First-principles data

1. first intermediate (IM1) of the aqueous Ge(OH)-OGeOH + H$_3$PO$_4$ reaction (Ge–O cleavage, GeO cluster model), 3 further explicit waters, etchant at 1 mol/L, associative path; at this point: adduct: ωB97M-V/SMD//B3LYP-D4 Ge–O(leaving group) Wiberg bond index 0.69, IAO partial charge of the central Ge 0.87 e, IAO partial charge of the leaving oxygen atom -0.89 e
2. third transition state in the aqueous cleavage of the Ge-O bond of Ge(OH)3-OSiH3 (a cluster model of SiGe's oxide) by oxalic acid, 3 further explicit waters, etchant at 1 mol/L, associative path; at this point: Ge-O forms and 3 H transfers: ωB97M-V/SMD//B3LYP-D4 Ge–O(leaving group) Wiberg bond index 0.66, IAO partial charge of the central Ge 1.71 e, IAO partial charge of the leaving oxygen atom -1.00 e, forming-bond Ge–O Wiberg index 0.20
3. second intermediate of Ge-O bond breaking in the aqueous etching of GeO$_2$ by H$_3$PO$_4$ (modeled with the Ge(OH)$_3$-OGe(OH)$_3$ cluster), 6 further explicit waters, etchant at 1 mol/L, associative path; at this point: adduct: ωB97M-V/SMD//B3LYP-D4 Ge–O(leaving group) Wiberg bond index 0.39, IAO partial charge of the central Ge 1.75 e, IAO partial charge of the leaving oxygen atom -0.80 e
4. first transition state for Ge-O bond cleavage by HF with H$_3$O⁺ in the SiGe cluster model GeH(SiH$_3$)$_2$-OH in water, 3 further explicit waters, etchant at 1 mol/L, its parts already together, associative path; at this point: Ge-F forms and H transfer: ωB97M-V/SMD//B3LYP-D4 Ge–O(leaving group) Wiberg bond index 0.44, IAO partial charge of the central Ge 0.45 e, IAO partial charge of the leaving oxygen atom -0.70 e, forming-bond Ge–F Wiberg index 0.19
5. fourth transition state in the aqueous cleavage of the Ge-O bond of Ge(OH)2F-OSiH3 (a cluster model of SiGe's oxide) by OH⁻, 3 further explicit waters, etchant at 1 mol/L, associative path; at this point: Ge-O breaks: ωB97M-V/SMD//B3LYP-D4 Ge–O(leaving group) Wiberg bond index 0.09, IAO partial charge of the central Ge 1.80 e, IAO partial charge of the leaving oxygen atom -1.04 e
6. the intermediate in the aqueous cleavage of the Ge-O bond of Ge(OH)3-OSiH3 (a cluster model of SiGe's oxide) by HF2⁻, 1 further explicit water, etchant at 1 mol/L, associative path; at this point: adduct: ωB97M-V/SMD//B3LYP-D4 Ge–O(leaving group) Wiberg bond index 0.69, IAO partial charge of the central Ge 1.76 e, IAO partial charge of the leaving oxygen atom -0.99 e, WBI(Ge–F, new bond) 0.46
7. the third intermediate in the aqueous cleavage of the Ge-O bond of GeF3-OSiH3 (a cluster model of SiGe's oxide) by acid hydrolysis with H3O⁺, 3 further explicit waters, etchant at 1 mol/L, associative path; at this point: adduct: ωB97M-V/SMD//B3LYP-D4 Ge–O(leaving group) Wiberg bond index 0.45, IAO partial charge of the central Ge 1.86 e, IAO partial charge of the leaving oxygen atom -0.81 e
8. first transition state for Ge–O bond cleavage in Ge(OGeH$_3$)$_2$(OH)-OGeH$_3$ (GeO$_2$ cluster model) by HCl in water, 3 further explicit waters, etchant at 1 mol/L, its parts already together, associative path; at this point: Ge-Cl forms and H transfer: ωB97M-V/SMD//B3LYP-D4 Ge–O(leaving group) Wiberg bond index 0.73, IAO partial charge of the central Ge 1.62 e, IAO partial charge of the leaving oxygen atom -0.91 e, forming-bond Ge–Cl Wiberg index 0.43
9. third intermediate in the aqueous cleavage of the Ge-O bond of GeF3-OSi(OH)3 (a cluster model of a silicate of Ge) by HF2⁻, 3 further explicit waters, etchant at 1 mol/L, associative path; at this point: adduct: ωB97M-V/SMD//B3LYP-D4 Ge–O(leaving group) Wiberg bond index 0.36, IAO partial charge of the central Ge 1.85 e, IAO partial charge of the leaving oxygen atom -0.84 e
10. the third transition state in the aqueous cleavage of the Ge-O bond of GeF3-OSi(OH)3 (a cluster model of a silicate of Ge) by OH⁻, 3 further explicit waters, etchant at 1 mol/L, associative path; at this point: Ge-O forms: ωB97M-V/SMD//B3LYP-D4 Ge–O(leaving group) Wiberg bond index 0.68, IAO partial charge of the central Ge 1.83 e, IAO partial charge of the leaving oxygen atom -0.99 e, forming-bond Ge–O Wiberg index 0.10